DFT results

formula & space group & system & method & remark & a_iso(⁷³Ge) [MHz] & ⁷³Ge anisotropic hf coupling A_aniso (A∥ = A_iso + 2A_aniso) [MHz] \\
\hline
diamond-cubic Ge & Fd-3m & carbon on a lattice site next to nitrogen on a lattice site (C_{Ge}–N_{Ge}), at the measured lattice, charge 0, spin 1/2, about C3v symmetry, nucleus: Ge with 4 Ge at 2.44 to 2.47 Å, 3.54 Å from the atom with the most spin, mean of 3 alike & DD-PBE0 on HSE06 geometries & the isotropic part lacks core polarization & -11.0 & -2.56 \\